dissociation of adsorbed MoO2I into MoOI* and O* on Si-terminated Mo5Si3(110) was studied in rev-vdW-DF2 (remark: the saddle has no imaginary mode on a rigid slab), where its d(Mo–O) at the transition state for the bond being cleaved equals 2.78 Å, its q_Bader(ads) at the TS equals -0.87 e and its zero-point energy contribution to the forward activation barrier equals -0.02 eV.

*MoOCl3 → *MoCl3 + *O on Mo(110) predosed with zinc to 14.3 atoms nm⁻² (1.12 nm² surface supercell) was studied in rev-vdW-DF2, where its d(Mo–O) at the transition state for the bond being cleaved equals 3.11 Å, its magnitude of the imaginary frequency at the transition state in the rigid-slab approximation equals 19 cm^-1, its q_Bader(ads) at the TS equals -1.44 e and its zero-point energy contribution to the forward activation barrier equals -0.03 eV.